With r2SCAN, we obtain for copper replacing manganese in cubic VMnRuCo (space group F-43m) (on 1 of 8 sublattice sites) (remark: doubtful: the cells may be in different spin or electronic states, so their differences needn't come from the stated change) a total spin moment per cell of 34.49 Bohr magnetons.

With PBEsol, we obtain for titanium replacing vanadium in scheelite-type yttrium vanadate (on 1 of 4 sublattice sites) a total spin moment per cell of 0.999 Bohr magnetons and a largest local magnetic moment (spin contribution) of 0.138 Bohr magnetons.